DFT results

transition-state theory on optB88-vdW//r2SCAN+rVV10 run on non-crystalline RuO2 skin on Ru(0001) carrying 3.8 OH groups per nm² (native oxide of ruthenium, modelled), dimethylbis(methylcyclopentadienyl)hafnium adsorbed, in-plane cell area 1.57 nm², pressure of the gas 10 Pa (remark: not checked against measurements; its electronic state is in doubt; one patch of a glass that a learned potential made) finished: lg θeq for molecular adsorption at 250 °C, with no reactions considered = -3.6
transition-state theory on r2SCAN+rVV10 run on bare W(110), reaction [C4H9S]* + HfCpCl3 → Cl* + [C4H9S]Hf(C5H5)Cl2 (HfCpCl3 = trichloro(cyclopentadienyl)hafnium) at a full inhibitor layer of butanethiol (bound by BuSH → C4H9S* + ½ H2; 6.1 per nm²), 1.48 nm² cell, gas at 10 Pa (remark: not checked against measurements; an inhibitor lifts off the surface, over an unknown barrier; from a constrained structure, not a true saddle; includes a rearrangement of the surface; the final products' energy is unknown; the top may be a constrained point on the way into the layer; with estimated vibrations) finished: log10 of the site-normalized net reaction rate in s⁻¹ at 150 °C, with competing channels neglected = -34.6, log10 of the site-normalized net reaction rate in s⁻¹ at 250 °C, with competing channels neglected = -28.3, log10 of the site-normalized net reaction rate in s⁻¹ at 350 °C, with competing channels neglected = -24.0
r2SCAN+rVV10 run on clean Ru(0001), reaction [C2H3O2]* + CoCp(CO)2 → [C2H3O2]Co(C5H5)(CO)* + CO (CoCp(CO)2 = dicarbonyl(cyclopentadienyl)cobalt) at a full inhibitor layer of acetic acid (bound by AcOH → C2H3O2* + ½ H2; 7.6 per nm²), simulation cell cross-section 1.57 nm² (remark: its electronic state is in doubt) finished: Bader charge of the reacting O atom at the transition state = -1.22 e, Bader charge of the reacting Co atom at the transition state = 0.89 e, Bader charge of the reacting C atom at the transition state = 1.01 e
transition-state theory on r2SCAN+rVV10 run on Si(100)-(2×1), with one OH and one H on each dimer, and every OH on the same side of the row, RuO4 adsorbed, 1.18 nm² cell, gas at 10 Pa (remark: not checked against measurements; a lower, reacted state exists; an electron probably moves on adsorption) finished: lg θeq for molecular adsorption at 250 °C, with no reactions considered = -4.1
transition-state theory on r2SCAN+rVV10 run on clean C54-TiSi2(001), reaction MoO2Cl2 → MoOCl2* + O* at a full inhibitor layer of aniline (bound by aniline → C6H6N* + H*; 4.5 per nm²), in-plane cell area 1.57 nm², pressure of the gas 10 Pa (remark: not checked against measurements; from a constrained structure, not a true saddle; the slab has a lower form; the top may be a constrained point on the way into the layer; with estimated vibrations) finished: log10(A / s⁻¹) for the reaction from the adsorbed state at 400 °C = 10.8, log10(k/s⁻¹) from the adsorbed state at 400 °C = 2.6
ωB97M-V//r2SCAN+rVV10 run on bare amorphous Al2O3, reaction Ru(tmm)(CO)3 → RuC7H6O3* (in which its C bonds to the surface's O; Ru(tmm)(CO)3 = tricarbonyl(trimethylenemethane)ruthenium), 1.11 nm² cell (remark: r2SCAN+rVV10 missed its lab check on barriers; one patch of a glass that a learned potential made; the adsorbed molecule has a nearly broken bond) finished: activation barrier from the adsorbed state = 0.68 eV
transition-state theory on rev-vdW-DF2//r2SCAN+rVV10 run on TiN(111), with a full layer of O in the places of the next N, and H on one O in three, carrying the product of O-H* + Ru(tmm)(CO)3 → O-Ru(CO)3(tmm·H)*, reaction Ru(CO)3(tmm·H)* + H2 → RuH(CO)3(tmm·H)* + H* (with that H on an atom that held the fragment), in-plane cell area 0.93 nm², pressure of the gas 10 Pa (remark: not checked against measurements; a by-product's leaving isn't counted; a product has no bond to the surface, and might desorb; from a constrained structure, not a true saddle; other bonds change too; the precursor's own reaction is doubtful; the product can fall back, so it assumes a further step that takes 1 s; the reference surface relaxed to a lower form; with estimated vibrations) finished: log10 of the site-normalized net reaction rate in s⁻¹ at 150 °C, with competing channels neglected = -6.9, log10 of the site-normalized net reaction rate in s⁻¹ at 250 °C, with competing channels neglected = -7.6, log10 of the site-normalized net reaction rate in s⁻¹ at 350 °C, with competing channels neglected = -8.0, log10 of the site-normalized net reaction rate in s⁻¹ at 450 °C, with competing channels neglected = -8.4
ωB97M-V//r2SCAN+rVV10 run on non-crystalline SiO2 with 4.1 surface OH groups per square nanometer, tricarbonyl(trimethylenemethane)ruthenium adsorbed on a full inhibitor layer of phenylphosphonic acid (bound by PhPO3H2 + OH* → PC6H6O3* + H2O; 3.4 per nm²), simulation cell cross-section 1.45 nm² (remark: not checked against measurements; one patch of a glass that a learned potential made; the slab has a lower form) finished: energy of molecular adsorption, with negative values meaning bound = -0.66 eV
r2SCAN+rVV10 run on clean Cu(111), reaction [C4H9S]* + HfCp(OMe)3 → OMe* + [C4H9S]Hf(C5H5)(OMe)2 (HfCp(OMe)3 = (cyclopentadienyl)trimethoxohafnium) at a full inhibitor layer of butanethiol (bound by BuSH → C4H9S* + ½ H2; 6.1 per nm²), less one molecule per cell,, simulation cell cross-section 1.48 nm² (remark: not checked against measurements; from a constrained structure, not a true saddle) finished: transition-state energy relative to the separated reactants = 2.25 eV, activation barrier from the adsorbed state = 3.08 eV
HSE06-D3(BJ)//r2SCAN+rVV10 run on non-crystalline HfO2 with 6.7 surface OH groups per square nanometer, reaction HfCl4 → HfCl3* + Cl* at a full inhibitor layer of 1-hexyne (bound by BuCCH + OH* → C6H9* + H2O; 5.0 per nm²), less one molecule per cell,, simulation cell cross-section 1.19 nm² (remark: not checked against measurements; one patch of a glass that a learned potential made) finished: reaction energy from the separated reactants to the adsorbed products = -1.69 eV
transition-state theory on ωB97M-V//r2SCAN+rVV10 run on hydroxylated m-ZrO2(-111), bridging OH coverage 4.5 nm⁻², reaction O-H* + Ru(EtCp)(dmpd) → O-Ru(EtCp)* + Hdmpd (Ru(EtCp)(dmpd) = (2,4-dimethylpentadienyl)(ethylcyclopentadienyl)ruthenium), in-plane cell area 1.33 nm², pressure of the gas 10 Pa (remark: r2SCAN+rVV10 missed its lab check on sticking probabilities) finished: Arrhenius activation energy referenced to the adsorbed state at 250 °C = 1.59 eV, log10(k/s⁻¹) from the adsorbed state at 250 °C = -1.1, log10(k_−1/s⁻¹) for the reverse step at 250 °C = 6.9, log10 of the reactive sticking coefficient at 250 °C = -9.3
transition-state theory on HSE06-D3(BJ)//r2SCAN+rVV10 run on β-Si3N4(0001) functionalized with Si-H (6.0 nm⁻²) and NH (6.0 nm⁻²), reaction Si-H* + MoCl5 → Si-MoCl4* + HCl, in-plane cell area 1.50 nm², pressure of the gas 10 Pa (remark: r2SCAN+rVV10 missed its lab check on sticking probabilities; an approximate top, which may be no true saddle; includes a rearrangement of the surface; the adsorbed molecule has a nearly broken bond) finished: log10 of the site-normalized net reaction rate in s⁻¹ at 150 °C, with competing channels neglected = -9.3, log10 of the site-normalized net reaction rate in s⁻¹ at 250 °C, with competing channels neglected = -5.0, log10 of the site-normalized net reaction rate in s⁻¹ at 350 °C, with competing channels neglected = -2.5, log10 of the site-normalized net reaction rate in s⁻¹ at 450 °C, with competing channels neglected = -2.0